Simulation summary

With r2SCAN+D3(BJ), we obtain for the (001) surface of LiAlSi [P4/nmm] (13.2 Å film) an electronic DOS in a window of about ±0.2 eV centered on the Fermi energy of 0.104 states/eV per atom.
With DFT (PBEsol), we obtain for ordered HgS₀.₅Te₀.₅ [R3m] an electronic DOS in a window of about ±0.2 eV centered on the Fermi energy of 0.092 states/eV per atom.
Calculations on a (110)-oriented surface of V₂FePd [P4/mmm] (5.7-Å-thick slab) with DFT (PBE) (remark: doubtful) yield an electronic DOS in a window of about ±0.2 eV centered on the Fermi energy of 1.145 states/eV per atom.
Calculations on a (112̄0)-oriented surface of Pb₃C₂Ge [P3m1] (6.0-Å-thick slab) with DFT (PBE) yield an electronic DOS in a window of about ±0.2 eV centered on the Fermi energy of 0.231 states/eV per atom.
With r2SCAN meta-GGA, we obtain for a (100)-oriented surface of TiW₂ [C2/m] (3.9-Å-thick slab) an electronic DOS in a window of about ±0.2 eV centered on the Fermi energy of 1.131 states/eV per atom.
Calculations on a (001)-oriented surface of CoPd [C2/m] (4.4-Å-thick slab) with r2SCAN meta-GGA yield an electronic DOS in a window of about ±0.2 eV centered on the Fermi energy of 0.814 states/eV per atom, a spin polarization near EF of -68.86 % and a maximum site-projected spin moment of 2.173 μ_B.
Calculations on the (100) surface of Nb4Ta2C3 [C2/m] (8.1 Å film) with AM05 yield an electronic DOS in a window of about ±0.2 eV centered on the Fermi energy of 0.901 states/eV per atom.
With DFT-LDA, we obtain for a (001)-oriented surface of orthorhombic PdSi (9.1-Å-thick slab) an electronic DOS in a window of about ±0.2 eV centered on the Fermi energy of 0.463 states/eV per atom.
With DFT (PBEsol), we obtain for the (110) surface of PdNiGeSi [Pmm2] (4.6 Å film) an electronic DOS in a window of about ±0.2 eV centered on the Fermi energy of 0.301 states/eV per atom.
Calculations on the (10-10) surface of Sc2CO [R-3m] (5.6 Å film) with DFT (PBEsol) yield an electronic DOS in a window of about ±0.2 eV centered on the Fermi energy of 0.482 states/eV per atom.
Calculations on a (010)-oriented surface of IrMoO₅ [Amm2] (7.9-Å-thick slab) with revPBE yield an electronic DOS in a window of about ±0.2 eV centered on the Fermi energy of 0.333 states/eV per atom.
With r2SCAN meta-GGA, we obtain for a (101) surface slab of RuNiSi₄ (roughly 13 Å in thickness, a {111} face of the cubic parent, outermost silicon substituted with aluminum) an electronic DOS in a window of about ±0.2 eV centered on the Fermi energy of 0.388 states/eV per atom.
With DFT (PBEsol), we obtain for a (111) surface slab of TiH₂ (about 8 Å thick, with chlorine in place of the outermost hydrogen) an electronic DOS in a window of about ±0.2 eV centered on the Fermi energy of 0.428 states/eV per atom.
Calculations on CoNiGeSi [Pmm2] with DFT (PBE) yield an electronic DOS in a window of about ±0.2 eV centered on the Fermi energy of 0.516 states/eV per atom and an average band velocity magnitude at EF of 3.177 10⁵ m/s.
With DFT (PBEsol), we obtain for NbVN₂ [P3m1] an electronic DOS in a window of about ±0.2 eV centered on the Fermi energy of 0.524 states/eV per atom, an average band velocity magnitude at EF of 2.739 10⁵ m/s, a G_VRH of 40.70 GPa, a VRH Young's modulus of 115.7 GPa, a C11 of 269.8 GPa and a C12 of 207.2 GPa.
Calculations on a (101)-oriented surface of PtAl [P4/mmm] (12.8-Å-thick slab) with DFT (PBE) yield an electronic DOS in a window of about ±0.2 eV centered on the Fermi energy of 0.279 states/eV per atom.
Calculations on a (110)-oriented surface of Cu [Fm3̄m] (18.9-Å-thick slab) with PBE+D3(BJ) yield an electronic DOS in a window of about ±0.2 eV centered on the Fermi energy of 0.292 states/eV per atom.
With r2SCAN meta-GGA, we obtain for a (110)-oriented surface of Heusler LiPd₂Ga (10.5-Å-thick slab) an electronic DOS in a window of about ±0.2 eV centered on the Fermi energy of 0.333 states/eV per atom.
Calculations on a (001)-oriented surface of rock-salt CdSe (8.5-Å-thick slab) with AM05 yield an electronic DOS in a window of about ±0.2 eV centered on the Fermi energy of 0.171 states/eV per atom.
With DFT (PBEsol), we obtain for a (110)-oriented surface of fcc Hf (4.7-Å-thick slab) an electronic DOS in a window of about ±0.2 eV centered on the Fermi energy of 1.422 states/eV per atom.
With r2SCAN meta-GGA, we obtain for a sheet of Hf2P3I3 [Pm] (3 layers) (remark: doubtful: differences from other cells or methods may come from unequal k-meshes, smearings or other settings) an electronic DOS in a window of about ±0.2 eV centered on the Fermi energy of 0.194 states/eV per atom.
Calculations on a (111)-oriented surface of Mo [Im3̄m] (7.3-Å-thick slab) with LDA (VWN) yield an electronic DOS in a window of about ±0.2 eV centered on the Fermi energy of 0.989 states/eV per atom.
With DFT (PBEsol), we obtain for a (110)-oriented surface of Heusler ZrCo₂Sn [Fm3̄m] (8.8-Å-thick slab) an electronic DOS in a window of about ±0.2 eV centered on the Fermi energy of 0.746 states/eV per atom and a maximum site-projected spin moment of 0.766 μ_B.
With DFT (PBE), we obtain for nickeline (NiAs) an electronic DOS in a window of about ±0.2 eV centered on the Fermi energy of 0.598 states/eV per atom and an average band velocity magnitude at EF of 5.244 10⁵ m/s.